Computed values

* FeCo₃Ni₃ (space group R3m, No. 160): EAM (force field) mean atomic volume 11.1 Å³/atom
* BaSc2Al2O7 (space group P63/m), at 4.5 GPa: MACE-MPA-0 (machine-learned potential) single-crystal elastic constant C44 59.80 GPa, Poisson's ratio (Hill) 0.306, polycrystalline longitudinal sound velocity 7.509 km/s, aggregate shear-wave velocity V_S 3.973 km/s, θ_D from the mean sound velocity 556.3 K
* Ti₈Fe₆CoIr (space group I4/mmm, No. 139): PET-OMat-S (machine-learned potential) bulk modulus B_0 180 GPa
* MgPt₅Pd₂ (space group I4/mmm, No. 139): MACE-MPA-0 (machine-learned potential) polycrystalline shear modulus in the Voigt-Reuss-Hill approximation 69.85 GPa, E_Hill 186.4 GPa, single-crystal elastic constant C11 241.4 GPa, single-crystal elastic constant C12 159.2 GPa, single-crystal elastic constant C13 157.4 GPa, single-crystal elastic constant C33 257.5 GPa